Calculated properties

1. Ag3 Pd1 (space group Pm-3m, #221): r2SCAN theoretical VBM–CBM gap 0.00 eV
2. C16H10O5 (space group Pc, #7): HSE06 theoretical VBM–CBM gap 4.29 eV
3. B-Ta2O5: GW (G0W0@r²SCAN) theoretical VBM–CBM gap 5.00 eV; vs lab value: Ta2O5 (phase not stated): band gap = 4.2 eV (300 K)
4. Ag1 In1 La2 Te5 (space group Cmc21, #36): HSE06 theoretical VBM–CBM gap 1.05 eV
5. LaBiS (space group I4/mmm): HSE06 theoretical VBM–CBM gap 0.00 eV
6. Cs2Rb2CdP2 (space group R-3m): HSE06 theoretical VBM–CBM gap 1.32 eV
7. Ni2In-type YbH2: HSE06 theoretical VBM–CBM gap 0.15 eV
8. F7 P1 Pb1 (space group P-1, #2): HSE06 theoretical VBM–CBM gap 7.21 eV